Computed values

* ferroelectric orthorhombic HfO2, (C_O + F_O) complex, charge 0, spin 1/2, on the O site with 3 Hf at a mean 2.10 Å and the O site with 4 Hf at a mean 2.18 Å, about C1 symmetry, nucleus: Hf with 6 O at 2.04 to 2.29 Å and 1 C at 2.23 Å, 2.23 Å from the atom with the most spin: HSE06 (remark: this charge is never the stable one; the electron may be partly the host's own; the isotropic part lacks core polarization) isotropic component of the ¹⁷⁷Hf hyperfine tensor 50.7 MHz, dipolar ¹⁷⁷Hf hyperfine coupling constant T (A∥ = a_iso + 2T) 6.64 MHz